Formula	Case	Functional	Remark	Result
H-passivated Si(001)-(2×1) with +3.0% biaxial in-plane strain	neutral S atom on Si's site, 2.51 nm² cell	HSE06-D3(BJ)//r²SCAN+rVV10	r2SCAN+rVV10 missed its lab check; its electronic state is in doubt; may include the trapping of the dopant's carrier	E_seg, 9th → 1st (outermost) layer (negative if favorable) 0.14 eV; E_seg, 9th → 3rd layer, under a dimer row (negative if favorable) -0.46 eV; E_seg, 9th → 4th layer, under a dimer row (negative if favorable) -0.19 eV; ΔE_seg(9→1), site H lost to the gas phase as ½ H2, negative = favourable -1.32 eV
H-terminated 3C-SiC(001)-(2×1)	neutral As atom on Si's site, 1.52 nm² cell	r²SCAN+rVV10	this method missed its lab check; a carrier lies partly on the slab's underside	E_seg, 9th → 1st (outermost) layer (negative if favorable) -0.72 eV; segregation energy from the ninth to the third atomic layer (between the dimer rows), negative if favourable 0.09 eV; E_seg, 9th → 3rd layer, under a dimer row (negative if favorable) 0.20 eV; ΔE_seg(9→1), site H lost to the gas phase as ½ H2, negative = favourable -2.51 eV
clean Si(001)-2×1 with −3.0% in-plane biaxial strain	neutral Te atom on Si's site, 2.22 nm² cell	HSE06-D3(BJ)//r²SCAN+rVV10	r2SCAN+rVV10 missed its lab check; includes a rearrangement of the surface; its electronic state is in doubt; may include the trapping of the dopant's carrier	E_seg, 9th → 1st (outermost) layer (negative if favorable) -3.75 eV; E_seg, 9th → 3rd layer, under a dimer row (negative if favorable) -1.22 eV; E_seg, 9th → 4th layer, under a dimer row (negative if favorable) -1.10 eV
H-passivated Si(001)-(2×1) with −1.5% biaxial in-plane strain	neutral Bi atom on Si's site, 2.29 nm² cell	rev-vdW-DF2//r²SCAN+rVV10	r2SCAN+rVV10 missed its lab check; the dopant has lost some of that site's bonds	E_seg, 9th → 1st (outermost) layer (negative if favorable) -0.29 eV
clean Ge(001)-(2×1) surface	neutral Te atom on Ge's site, 1.28 nm² cell	RPBE//r²SCAN+rVV10	r2SCAN+rVV10 missed its lab check; includes a rearrangement of the surface; may include the trapping of the dopant's carrier	E_seg, 9th → 1st (outermost) layer (negative if favorable) -2.93 eV
chlorine-terminated Ge(001)-2×1 surface	neutral Se atom on Ge's site, 1.28 nm² cell	rev-vdW-DF2//r²SCAN+rVV10	r2SCAN+rVV10 missed its lab check; includes a rearrangement of the surface; other bonds change too	E_seg, 9th → 1st (outermost) layer (negative if favorable) -0.97 eV
H-passivated Si(001)-(2×1) with +1.5% biaxial in-plane strain	neutral N atom on Si's site, 2.44 nm² cell	rev-vdW-DF2//r²SCAN+rVV10	r2SCAN+rVV10 missed its lab check; includes a rearrangement of the surface	E_seg, 9th → 1st (outermost) layer (negative if favorable) -0.85 eV; segregation energy from the ninth to the third atomic layer (between the dimer rows), negative if favourable 0.27 eV; E_seg, 9th → 3rd layer, under a dimer row (negative if favorable) -0.50 eV; segregation energy from the ninth to the fourth atomic layer (between the dimer rows), negative if favourable 0.21 eV; E_seg, 9th → 4th layer, under a dimer row (negative if favorable) -0.25 eV; E_seg, 9th → 6th layer (negative if favorable) 0.01 eV
hydrogen-covered diamond (001) with 2×1 periodicity	neutral Al atom on C's site, 1.01 nm² cell	HSE06-D3(BJ)//r²SCAN+rVV10	r2SCAN+rVV10 missed its lab check; includes a rearrangement of the surface	E_seg, 9th → 1st (outermost) layer (negative if favorable) -5.16 eV; E_seg, 9th → 3rd layer, under a dimer row (negative if favorable) -0.58 eV
hydrogen-covered diamond (001) with 2×1 periodicity	neutral S atom on C's site, 1.01 nm² cell	RPBE//r²SCAN+rVV10	r2SCAN+rVV10 missed its lab check; a carrier lies partly on the slab's underside; its electronic state is in doubt	E_seg, 9th → 1st (outermost) layer (negative if favorable) -7.20 eV; segregation energy from the ninth to the third atomic layer (between the dimer rows), negative if favourable -2.06 eV; segregation energy from the ninth to the fourth atomic layer (between the dimer rows), negative if favourable -1.43 eV; E_seg, 9th → 4th layer, under a dimer row (negative if favorable) 0.08 eV; E_seg, 9th → 6th layer (negative if favorable) -0.26 eV; ΔE_seg(9→1), site H lost to the gas phase as ½ H2, negative = favourable -7.52 eV